1. H interstitial in amorphous In-Sc-O (In:Sc = 5:1), q = +1, hydroxyl with O–Sc = 2.11 Å and O–In = 2.16 Å, next O at 1.66 Å from H: r2SCAN meta-GGA (remark: a learned potential made the glass; this method's wavenumbers just missed their lab check) ω(O-H), harmonic stretch 2987 cm-1, O-H bond length 1.001 Å, q_Bader(H) 0.62 e
2. interstitial H in amorphous In-Hf-Zn oxide (In:Hf:Zn = 3:1:2), charge +1, as a hydroxyl whose O is bonded to Zn at 2.12 Å, Hf at 2.20 Å, Zn at 2.31 Å, with the next O 1.82 Å from H: r2SCAN meta-GGA (remark: a learned potential made the glass; this method's wavenumbers just missed their lab check) ω(O-H), harmonic stretch 3394 cm-1, O-H bond length 0.980 Å, q_Bader(H) 0.59 e
3. H interstitial in amorphous In-Sn-O (In:Sn = 1:1), charge state +1, H forms a hydroxyl on an O with one Sn (2.18 Å) and two In neighbours (2.21, 2.61 Å), nearest other O 2.36 Å from H: r2SCAN meta-GGA (remark: a learned potential made the glass; this method's wavenumbers just missed their lab check) ω(O-H), harmonic stretch 3719 cm-1, O-H bond length 0.968 Å, q_Bader(H) 0.58 e
4. H interstitial in amorphous In-Hf-O (In:Hf = 5:1), +1 charge state, OH with O bonded to In×3 (2.14/2.22/2.32 Å), d(H···O) = 2.33 Å to the next O: r2SCAN meta-GGA (remark: a learned potential made the glass; this method's wavenumbers just missed their lab check) ω(O-H), harmonic stretch 3695 cm-1, O-H bond length 0.967 Å, q_Bader(H) 0.58 e
5. H interstitial in amorphous In-Mg-O (In:Mg = 5:1), charge +1 (hydroxyl), O–In bond lengths 2.16 and 2.28 Å, O–Mg 2.35 Å, H to next O 2.03 Å: r2SCAN meta-GGA (remark: a learned potential made the glass; this method's wavenumbers just missed their lab check) ω(O-H), harmonic stretch 3440 cm-1, O-H bond length 0.982 Å, q_Bader(H) 0.61 e